amorphous Ga2O3, Ga atom (bonded to 4 O; 3.95 Å from the defect) at interstitial H (charge -1; as a hydroxyl; nearest metals Ga at 2.4 Å, Ga at 2.4 Å, Ga at 2.5 Å, Ga at 3.0 Å and Ga at 3.2 Å) | r2SCAN (remark: such values missed their lab check; a learned potential made the glass; metals trap two of the electrons) | C_Q (e²qQ/h) of ⁷¹Ga 20.5 MHz | EFG tensor asymmetry 0.39
a-In-Ga-O (cation ratio In:Ga = 1:5), Ga atom (bonded to 5 O at 1.83 to 2.12 Å), defect-free, quenched sample 3 | LAK on r2SCAN geometries (remark: such values missed their lab check; a learned potential made the glass) | C_Q (e²qQ/h) of ⁷¹Ga -23.7 MHz
a-Ga-Zn-O (cation ratio Ga:Zn = 5:1), Ga atom (bonded to 4 O at 1.82 to 1.86 Å) (the 2nd highest in coupling of 3 such), defect-free, quenched sample 3 | LAK on r2SCAN geometries (remark: such values missed their lab check; a learned potential made the glass; the sign means little, as η is near 1) | C_Q (e²qQ/h) of ⁷¹Ga 14.5 MHz
a-InGaZnO (In:Ga:Zn = 1:4:1), Ga atom (bonded to 5 O; 2.56 Å from the defect) at interstitial H (charge -1; as a hydroxyl; nearest metals Ga at 2.4 Å, Ga at 2.6 Å, Zn at 2.7 Å, Ga at 2.8 Å and In at 3.0 Å) | HSE06 on r2SCAN geometries (remark: such values missed their lab check; a learned potential made the glass; it may ionize in a larger cell; metals trap two of the electrons, and in HSE06 such forms are almost never as stable as charge +1) | C_Q (e²qQ/h) of ⁷¹Ga 14.8 MHz